With revPBE, we obtain for the (110) surface of Ti2HgSn [#47] (4.8 Å film) a DOS within ~0.2 eV of EF of 1.247 states/eV per atom. With MACE-MPA-0 (machine-learned potential), we obtain for vanadium at the Ta position in WTaTe4 [#187] (1 in 4) (remark: doubtful: it includes the strain energy of another functional's geometry) a substitution energy of 0.36 eV. Calculations on a 2D sheet of WReS4 [#12] (1 layer) with rev-vdW-DF2 yield a cleavage energy of 0.42 J m⁻². With PBEsol, we obtain for a neutral N monovacancy (V_{N}) (site 6 of 6) in In4GaAlN6 [#156] (36-atom cell) (remark: doubtful) a total spin magnetic moment of the cell of 0.119 μ_B and a maximum local spin moment of 0.010 μ_B.